Calculations on Ca2Si in Pbcm with HSE06 yield a calculated minimum direct band gap of 0.87 eV. When Ca2Si (Pnma) is measured, the band gap is 0.9 eV (298 K).